Calculated properties

Q: What does DFT-HSE06 give for MnZrO$_{4}$ [P2/c]?
A: The theoretical E$_{gap}$ is 3.11 eV.